DFT results

When Hf₂V₃Rh (R3̄m, No. 166) is calculated with MS0, the mean density of states in a window of roughly ±0.4 eV centred on EF is 0.835 states/eV per atom.
When a substitutional Ag impurity at the Ni site (Ag_Ni) in BaNi₂Ge (R3̄m, No. 166) (1 in 16) is calculated with HSEsol, the mean density of states in a window of roughly ±0.4 eV centred on EF is 0.502 states/eV per atom.
When Ta₅W₂VC₈ (Cm, No. 8) is calculated with r2SCAN+D3(BJ)-ATM, the mean density of states in a window of roughly ±0.4 eV centred on EF is 0.336 states/eV per atom.
When a substitutional Sr impurity at the Ba site (Sr_Ba) (site 2 of 2) in Ba₃FeSn₂O₉ (P3̄m1, No. 164) (1 in 9) is calculated with GGA-PBEsol, the mean density of states in a window of roughly ±0.4 eV centred on EF is 0.162 states/eV per atom, the spin polarisation in the vicinity of the Fermi level is 10.77 %, the net spin magnetisation per cell is 12 Bohr magnetons and the largest on-site spin moment is 3.101 Bohr magnetons.
We ran HSE on a substitutional Au impurity at the Zn site (Au_Zn) in YZnGa (P6₃mc, No. 186) (1 in 8) and found that its mean density of states in a window of roughly ±0.4 eV centred on EF is 0.223 states/eV per atom.
We ran r2SCAN+SOC on Hf substituting for Sc (8-fold site) in Sc4IrCoNi2 (R-3m) (1 in 16) and found that its mean density of states in a window of roughly ±0.4 eV centred on EF is 0.620 states/eV per atom.
When HfTa₂Cr₈Al (P3m1, No. 156) is calculated with optB86b-vdW, the mean density of states in a window of roughly ±0.4 eV centred on EF is 0.829 states/eV per atom.
When gamma-TiAl is calculated with WC, the mean density of states in a window of roughly ±0.4 eV centred on EF is 0.919 states/eV per atom.
When a neutral Os antisite on the Si site (Os_Si) in YOs₂Si₂ (I4/mmm, No. 139) (25-atom cell) is calculated with GGA-PBEsol, the mean density of states in a window of roughly ±0.4 eV centred on EF is 0.596 states/eV per atom.
When Hf3TiVN5 (R3m) is calculated with r²SCAN, the mean density of states in a window of roughly ±0.4 eV centred on EF is 0.460 states/eV per atom.
When Mg₂AgAuO₄ (Cmmm, No. 65) is calculated with MS0, the mean density of states in a window of roughly ±0.4 eV centred on EF is 0.280 states/eV per atom and the energy of mixing ΔE_mix (reference states: MgAgO₂ and MgAuO₂, both in space group Cmmm) is 7.012 meV/atom.
When InGeGaTe₃ (P3m1, No. 156) is calculated with DFT-LDA, the mean density of states in a window of roughly ±0.4 eV centred on EF is 0.395 states/eV per atom.
When a substitutional Bi impurity at the Co site (Bi_Co) in Heusler FeCo₂Ge (1 in 16) is calculated with GAM, the mean density of states in a window of roughly ±0.4 eV centred on EF is 0.758 states/eV per atom, the spin polarisation in the vicinity of the Fermi level is -59.65 %, the net spin magnetisation per cell is 46 Bohr magnetons and the largest on-site spin moment is 3.048 Bohr magnetons.
We ran r²SCAN on La₂Ir₄SbAs₃ (P4̄m2, No. 115) and found that its mean density of states in a window of roughly ±0.4 eV centred on EF is 0.487 states/eV per atom.
When Co11Si5 (Pm-3m) is calculated with DFT-LDA, the mean density of states in a window of roughly ±0.4 eV centred on EF is 1.211 states/eV per atom, the spin polarisation in the vicinity of the Fermi level is -55.52 %, the largest on-site spin moment is 1.251 Bohr magnetons, the magnetocrystalline anisotropy energy (MAE, easy axis positive) is 0.000 meV/atom, the MAE per unit volume (positive for easy-axis anisotropy) is 0.000 MJ/m³ and the orbital part of the moment on the most strongly magnetic element is 0.055 Bohr magnetons.
We ran GGA-PBEsol on Y₂Sc₂CdIn₁₁ (Cm, No. 8) (close pair) and found that its mean density of states in a window of roughly ±0.4 eV centred on EF is 0.420 states/eV per atom.